Computed values

When ZrVNi4Ga2 in P4/mmm is calculated with RPA@r2SCAN, the VNi2Ga–ZrNi2Ga mixing energy (Fm-3m endmembers as reference) is -6.120 meV per atom.